{"formula": "BiAl2S4", "sg": "No. 126", "xc": "r²SCAN", "calculated density [g cm⁻³]": 3.75, "formation energy ΔEcp relative to the most competing phases [meV atom⁻¹]": -41, "E_coh [eV/atom]": 4.07}
{"formula": "strontium azide (Sr(N3)2)", "sg": "No. 70", "experimental value": "formation enthalpy = 8.8 kJ/mol (298 K)", "xc": "r2SCANh", "formation energy [eV/atom]": -0.20}
{"formula": "Rb2Bi4Se7", "sg": "No. 11", "xc": "r²SCAN", "bulk modulus [GPa]": 29}
{"formula": "Hf3Zn2Ga10Al", "sg": "No. 5", "case": "no spin", "xc": "r2SCAN+rVV10", "calculated bandgap energy [eV]": 0.00}
{"formula": "Tl2PdBr4", "sg": "No. 123", "case": "(001) slab", "xc": "r2SCAN+rVV10", "E_surf [J/m²]": 0.22}
{"formula": "Pt3Cd", "sg": "Pm-3m", "case": "(221) surface", "xc": "r²SCAN", "work function Φ [eV]": 4.86}
{"formula": "Al2SiTe", "sg": "No. 122", "xc": "G0W0 from r2SCAN (with r2SCAN's spin-orbit coupling added)", "calculated spin-orbit-corrected G0W0 minimum direct gap [eV]": 1.66, "calculated difference between the direct and fundamental band gaps (G0W0+SOC) [eV]": 0.00}
{"formula": "SrCu4Ag", "sg": "Cmmm", "xc": "r²SCAN", "modulus of rigidity (G) [GPa]": 33, "Young's modulus [GPa]": 87}
{"formula": "ordered Ba0.75Sr0.25TiO3", "sg": "No. 107", "xc": "r2SCAN+rVV10", "formation energy [eV/atom]": -3.49}
{"formula": "Fe4Al3Si", "sg": "No. 139", "xc": "r²SCAN", "calculated density [g cm⁻³]": 5.90, "formation energy ΔEcp relative to the most competing phases [meV atom⁻¹]": 73, "E_coh [eV/atom]": 4.45, "electronic density of states at the Fermi level N(EF) [per eV per atom]": 0.67}
{"formula": "CaCu2Sn2", "sg": "No. 129", "case": "(104) slab", "xc": "r²SCAN", "E_surf [J/m²]": 0.86}
{"formula": "LaRuSbO6", "sg": "No. 149", "xc": "r²SCAN", "formation energy [eV/atom]": -2.08}
{"formula": "α-magnesium silver antimonide", "xc": "r2SCANh", "formation energy [eV/atom]": -0.29}
{"formula": "YInS3", "sg": "No. 19", "xc": "HSEsol", "volume per atom [Å^3/atom]": 21.4}
{"formula": "PmTiSbO6", "sg": "No. 149", "xc": "HSE06", "remark": "4f moments left out", "net magnetic moment μ [μB/atom]": 0.00}
{"formula": "ordered BeTe0.75Se0.25", "sg": "No. 115", "xc": "r2SCAN+rVV10", "calculated density [g cm⁻³]": 4.92, "formation energy ΔEcp relative to the most competing phases [meV atom⁻¹]": 28, "E_coh [eV/atom]": 3.77}